crystal & symmetry & system & theory & mean distance from Ni to its 4 nearest neighbours [Å] \\
\hline
PdNiTl$_{2}$Cs$_{2}$Se$_{4}$ & Pmn2$_{1}$ & superlattice period 2 + 2 & HSE06 & 2.400 \\